r2SCAN on HSE06 geometries run on silicon, V_Si defect, charge -1, spin 1/2, about C2v symmetry, nucleus: Si with 4 Si at 2.36 to 2.40 Å, 2.4 Å from the atom with the most spin, mean of 2 alike (remark: not the lowest state that a search found; the ground state is unsure; the isotropic part lacks core polarization) finished: A_iso(²⁹Si) = -40.1 MHz, anisotropic part b of the silicon-29 hyperfine interaction (where A∥ = a + 2b) = -5.41 MHz
PBEsol on HSE06 geometries run on 4H-silicon carbide in P63mc, N_i–N_i center, 4H polytype, charge +1, spin 1/2, about C1 symmetry, nucleus: Si with 4 C at 1.85 to 1.90 Å, 2.77 Å from the atom with the most spin (remark: this charge is never the stable one; the isotropic part lacks core polarization) finished: A_iso(²⁹Si) = -99.0 MHz, anisotropic part b of the silicon-29 hyperfine interaction (where A∥ = a + 2b) = -12.6 MHz
PBEsol on HSE06 geometries run on Si2N2O in Cmc21, Zn on Si's site, charge -1, spin 1/2, about C1 symmetry, nucleus: Si with 1 O at 1.62 Å and 3 N at 1.71 to 1.73 Å, 1.73 Å from the atom with the most spin, the higher in isotropic coupling's size of 2 such (remark: the isotropic part lacks core polarization) finished: A_iso(²⁹Si) = 20.7 MHz, anisotropic part b of the silicon-29 hyperfine interaction (where A∥ = a + 2b) = -0.17 MHz
r2SCAN on HSE06 geometries run on alpha-quartz silica, P_Si–C_O center, charge 0, spin 1/2, about C1 symmetry, nucleus: Si with 3 O at 1.62 to 1.63 Å and 1 C at 1.77 Å, 1.77 Å from the atom with the most spin (remark: the isotropic part lacks core polarization) finished: A_iso(²⁹Si) = 50.6 MHz, anisotropic part b of the silicon-29 hyperfine interaction (where A∥ = a + 2b) = -2.18 MHz
r2SCAN on HSE06 geometries run on zinc-blende SiGe, V_Si–C_Si center, an ordered alloy, charge -1, spin 1/2, about Cs symmetry, nucleus: Si with 4 Ge at 2.40 to 2.45 Å, 4.33 Å from the atom with the most spin, mean of 2 alike (remark: the ground state is unsure; may be spin-contaminated; the isotropic part lacks core polarization) finished: A_iso(²⁹Si) = -26.9 MHz, anisotropic part b of the silicon-29 hyperfine interaction (where A∥ = a + 2b) = -4.06 MHz
DD-PBE0 on HSE06 geometries run on beta-silicon nitride, Fe_Si defect, charge -1, spin 5/2, about Cs symmetry, nucleus: Si with 4 N at 1.68 to 1.75 Å, 3.01 Å from the atom with the most spin, mean of 3 alike (remark: the isotropic part lacks core polarization) finished: A_iso(²⁹Si) = -2.36 MHz, anisotropic part b of the silicon-29 hyperfine interaction (where A∥ = a + 2b) = -0.53 MHz